Computed values

With r2SCAN with HSE06's shift, we obtain for (ZnO)$_{0.777}$(SnO$_2$)$_{0.187}$(Ga$_2$O$_3$)$_{0.036}$ glass (remark: a learned potential made the glass) an optical constant n at 633 nm of 2.063.
Calculations on Si$_{82}$N$_{18}$ glass (mass density 2.454 g cm⁻³) with r2SCAN with HSE06's shift (remark: a learned potential made the glass; this method failed a lab check: refractive index) yield an optical constant n at 633 nm of 3.593.
With r2SCAN with HSE06's shift, we obtain for amorphous Ga36In32Zn32 oxide (remark: a learned potential made the glass) an optical constant n at 633 nm of 2.008.
Calculations on (In$_2$O$_3$)$_{0.857}$(Al$_2$O$_3$)$_{0.048}$(GeO$_2$)$_{0.095}$ glass with r2SCAN with HSE06's shift (remark: a learned potential made the glass) yield an optical constant n at 633 nm of 2.113.
Calculations on In$_2$O$_3$–Ga$_2$O$_3$–SnO$_2$ glass (60 mol% In$_2$O$_3$, 21.8 mol% Ga$_2$O$_3$, 18.2 mol% SnO$_2$) with r2SCAN with HSE06's shift (remark: a learned potential made the glass) yield an optical constant n at 633 nm of 2.093.
With r2SCAN with HSE06's shift, we obtain for (ZnO)$_{0.634}$(In$_2$O$_3$)$_{0.242}$(SiO$_2$)$_{0.124}$ glass (remark: a learned potential made the glass) an optical constant n at 633 nm of 2.023.
With r2SCAN with HSE06's shift, we obtain for Al$_{0.8}$La$_{0.2}$O$_{0.88}$N$_{0.41}$ glass (remark: a learned potential made the glass) an optical constant n at 633 nm of 1.918.
Calculations on amorphous Zn64Ga31Si5 oxide with r2SCAN with HSE06's shift (remark: a learned potential made the glass) yield an optical constant n at 633 nm of 1.925.
Calculations on Si$_{43}$N$_{27}$C$_{21}$H$_9$ glass (mass density 2.429 g cm⁻³) with r2SCAN with HSE06's shift (remark: a learned potential made the glass; this method failed a lab check: refractive index) yield an optical constant n at 633 nm of 2.300.
Calculations on (SnO$_2$)$_{0.833}$(Ga$_2$O$_3$)$_{0.111}$(ZnO)$_{0.056}$ glass with r2SCAN with HSE06's shift (remark: a learned potential made the glass) yield an optical constant n at 633 nm of 2.063.
With r2SCAN with HSE06's shift, we obtain for ZnO–Ga$_2$O$_3$–In$_2$O$_3$ glass (79.5 mol% ZnO, 16.9 mol% Ga$_2$O$_3$, 3.6 mol% In$_2$O$_3$) (remark: a learned potential made the glass) an optical constant n at 633 nm of 2.006.
Calculations on amorphous C48H27B25 at 2.213 g/cm³ with r2SCAN with HSE06's shift (remark: a learned potential made the glass; this method failed a lab check: refractive index) yield an optical constant n at 633 nm of 2.816.
With r2SCAN with HSE06's shift, we obtain for (ZnO)$_{0.56}$(GeO$_2$)$_{0.311}$(MgO)$_{0.093}$(Ga$_2$O$_3$)$_{0.036}$ glass (remark: a learned potential made the glass) an optical constant n at 633 nm of 1.883.
Calculations on In$_2$O$_3$–ZnO glass (72.4 mol% In$_2$O$_3$, 27.6 mol% ZnO) with r2SCAN with HSE06's shift (remark: a learned potential made the glass) yield an optical constant n at 633 nm of 2.167.
Calculations on ZnO–In$_2$O$_3$ glass (76.5 mol% ZnO, 23.5 mol% In$_2$O$_3$) with r2SCAN with HSE06's shift (remark: a learned potential made the glass) yield an optical constant n at 633 nm of 2.156.
With r2SCAN with HSE06's shift, we obtain for (In$_2$O$_3$)$_{0.426}$(SiO$_2$)$_{0.338}$(SnO$_2$)$_{0.191}$(Ga$_2$O$_3$)$_{0.044}$ glass (remark: a learned potential made the glass) an optical constant n at 633 nm of 1.945.